Simulation summary

formula; case; method; remark; result
SiH2Cl2 adsorbed on Ni-terminated δ-Ni2Si(100) (axes b < a < c); -; RPBE//rev-vdW-DF2; the same calculation in rev-vdW-DF2 missed its lab check; "energy of adsorption (negative = exothermic) -1.02 eV; formation energy relative to HCl(g), SiH₄(g) and H₂(g) -2.44 eV"
gaseous SiCl2(NEt2); name: dichloro(diethylamido)silicon; binary-encounter-Bethe (BEB) theory on Hartree-Fock orbitals with an ωB97M-V threshold; not checked against measurements; "peak electron-impact TICS 21.2 Å²; electron energy E_max at peak ionization cross section 74 eV"